With SCAN, we obtain for HfNiGe2 (Pmn21) a density of states within about 0.2 eV of the Fermi energy of 0.393 states/eV per atom.
With DFT-r2SCAN, we obtain for VMn₂GaO₆ (R3) a density of states within about 0.2 eV of the Fermi energy of 0.244 states/eV per atom, a near-EF spin polarization of 100 % and a maximum spin magnetic moment on a single atom of 4.140 Bohr magnetons.
Calculations on CaPt₂GaPb (P4/nmm) (ε_biax = -2.4% in the (001) plane, all other strains zero) with DFT (LDA) yield a density of states within about 0.2 eV of the Fermi energy of 0.469 states/eV per atom.
Calculations on V₂OF₅ (C2) with BEEF-vdW yield a density of states within about 0.2 eV of the Fermi energy of 0.628 states/eV per atom, a near-EF spin polarization of 100 % and a maximum spin magnetic moment on a single atom of 1.506 Bohr magnetons.
With SOGGA, we obtain for Nb₄InAlC₂ (P6̄m2) (using the V₄InAlC₂ cell parameters) a density of states within about 0.2 eV of the Fermi energy of 0.348 states/eV per atom.
With DFT-PBEsol, we obtain for ordered Al₀.₅Ga₀.₅Te (P4/nmm) (ε_biax = -1.5% in the (001) plane, all other strains zero) (remark: doubtful: the k-mesh, or the interpolation on it, may be too coarse) a density of states within about 0.2 eV of the Fermi energy of 0.423 states/eV per atom.
Calculations on ZrZnPbAl (Pmmm) (ε_biax = -0.8% in the (001) plane) with GAM yield a density of states within about 0.2 eV of the Fermi energy of 0.443 states/eV per atom, a strain energy of 1.215 meV/atom and an average in-plane stress (tensile positive) of -1.157 GPa.
With SCAN+rVV10, we obtain for Ba2FePbS6 (P4/mmm) a density of states within about 0.2 eV of the Fermi energy of 0.521 states/eV per atom, a near-EF spin polarization of -21.52 % and a maximum spin magnetic moment on a single atom of 3.180 Bohr magnetons.
Calculations on WRu₂Ga (P4/mmm) with DFT-r2SCAN yield a density of states within about 0.2 eV of the Fermi energy of 0.579 states/eV per atom, a ⟨vF⟩ of 5.015 10⁵ m/s, a Hill shear modulus of 114.4 GPa, a Hill-averaged Young's modulus of 301.4 GPa, a c11 of 390.3 GPa and a c12 of 198.1 GPa.
With BEEF-vdW, we obtain for HfTaV₂O₆ (R3) (using the TiTaV₂O₆ cell parameters) a density of states within about 0.2 eV of the Fermi energy of 0.377 states/eV per atom, a near-EF spin polarization of -5.14 % and a maximum spin magnetic moment on a single atom of 2.255 Bohr magnetons.
Calculations on Mo₂Ag₃Co₃ (Amm2) (+1.5% axial strain in the [010] direction) with DFT-r2SCAN yield a density of states within about 0.2 eV of the Fermi energy of 0.620 states/eV per atom, a near-EF spin polarization of 25.82 % and a maximum spin magnetic moment on a single atom of 1.597 Bohr magnetons.
Calculations on BeFe₂Si (Fm3̄m) (using the CoFe₂Si cell parameters) with OFR2 yield a density of states within about 0.2 eV of the Fermi energy of 0.955 states/eV per atom, a ⟨vF⟩ of 3.236 10⁵ m/s, a near-EF spin polarization of -70.76 % and a maximum spin magnetic moment on a single atom of 0.683 Bohr magnetons.